DFT results

When Al6P4SbAs (010) (No. 8) (slab thickness = 17.9 Å) is calculated with DFT-PBE (remark: doubtful: it includes the strain energy of another functional's geometry), the surface energy per unit area is 0.9 J/m².

We ran DFT-PBEsol on alpha-LiSiNO (100) (slab thickness = 10.5 Å) (remark: doubtful: it includes the strain energy of another functional's geometry) and found that its surface energy per unit area is 1.7 J/m².

When NiPt (11-20) (No. 187) (slab thickness = 5.4 Å) is calculated with MACE-MPA-0 (machine-learned potential), the surface energy per unit area is 1.9 J/m².

We ran DFT-PBEsol on monoclinic tungsten diphosphide (100) (slab thickness = 7.4 Å) and found that its surface energy per unit area is 1.8 J/m².

When rock-salt zirconium monocarbide (001) (slab thickness = 11.8 Å) is calculated with DFT-PBEsol (remark: doubtful: it includes the strain energy of another functional's geometry), the surface energy per unit area is 1.8 J/m². In the lab, ZrC (Fm-3m) shows a mean surface energy of 0.9 J/m².

We ran DFT-PBE on the (001) surface of W2MoSi6 (C222) (6.6 Å film) (remark: doubtful: it includes the strain energy of another functional's geometry) and found that its surface energy per unit area is 2.1 J/m².

We ran MS2 on ordered Cd0.5Zn0.5Te (110) (No. 122) (slab thickness = 11.1 Å) (remark: doubtful: it includes the strain energy of another functional's geometry) and found that its surface energy per unit area is 0.3 J/m².

We ran SevenNet-l3i5 (machine-learned potential) on the (010) surface of baddeleyite-type TiO2 (P21/c) (9.7 Å film) and found that its surface energy per unit area is 1.7 J/m². Measurements on TiO2 (rutile, P42/mnm) find a mean surface energy of 2.2 J/m² (calorimetry).

We ran DFT-PBE on the (10-10) surface of wurtzite AlN (P63mc) (10.8 Å film) and found that its surface energy per unit area is 2.1 J/m².

We ran PET-MAD-S 1.6+D3(BJ) (machine-learned potential) on InGaPAs (11-20) (No. 156) (slab thickness = 4.1 Å) and found that its surface energy per unit area is 0.6 J/m².

When corundum-type indium sesquioxide (0001) (No. 167) (slab thickness = 9.8 Å) is calculated with DFT-r2SCAN, the surface energy per unit area is 1.4 J/m².

When ordered CoSi0.25Ge0.75 (010) (No. 8) (slab thickness = 9.1 Å) is calculated with SevenNet-l3i5 (machine-learned potential), the surface energy per unit area is 1.5 J/m².

When the (100) surface of TiNiGe (Pnma) (6.2 Å film) is calculated with DFT-PBE (remark: doubtful: it includes the strain energy of another functional's geometry), the surface energy per unit area is 2.3 J/m².

When Mg2HgZnSe4 (010) (No. 8) (slab thickness = 6.3 Å) is calculated with SevenNet-l3i5+D3(BJ) (machine-learned potential), the surface energy per unit area is 0.5 J/m².

When In2AlAs3 (100) (No. 119) (slab thickness = 8.5 Å) is calculated with DFT-PBE, the surface energy per unit area is 0.5 J/m².

We ran DFT-PBEsol on the (110) surface of MnFeNi (I4mm) (5.2 Å film) and found that its surface energy per unit area is 3.0 J/m².

When the (11-20) surface of AgAuCuSn (P3m1) (6.3 Å film) is calculated with DFT-r2SCAN (remark: doubtful: it includes the strain energy of another functional's geometry), the surface energy per unit area is 0.8 J/m².

We ran DFT-PBE on Li2AgAlN2 (100) (No. 31) (slab thickness = 4.8 Å) (remark: doubtful: the cells may differ in a second way, such as a distortion that only some of them made, so their differences needn't come from the stated change) and found that its surface energy per unit area is 1.0 J/m².

When RuPdGe2 (100) (No. 4) (slab thickness = 14.7 Å) is calculated with DFT-PBE, the surface energy per unit area is 0.9 J/m².

When the (11-20) surface of WSiC2 (P3m1) (9.3 Å film) is calculated with optB86b-vdW (remark: doubtful: it includes the strain energy of another functional's geometry), the surface energy per unit area is 2.4 J/m².

When the (010) surface of GaAlSe3 (Cm) (5.7 Å film) is calculated with PET-MAD-S 1.6+D3(BJ) (machine-learned potential), the surface energy per unit area is 0.3 J/m².

When the (110) surface of cubic K2SiF6 (Fm-3m) (8.8 Å film) is calculated with DFT-PBE, the surface energy per unit area is 0.2 J/m².

When MnCuCdAl (110) (No. 99) (slab thickness = 4.0 Å) is calculated with MACE-MPA-0 (machine-learned potential), the surface energy per unit area is 1.1 J/m².

We ran BLYP on B1 yttrium mononitride (001) (slab thickness = 9.7 Å) (remark: doubtful: it includes the strain energy of another functional's geometry) and found that its surface energy per unit area is 0.9 J/m².